Computed values

With PBE+D3(BJ), we obtain for a two-dimensional crystal of ordered Mg0.5Cd0.5I2 [C2/m] (thickness of 2 layers) an ionization energy of 6.24 eV.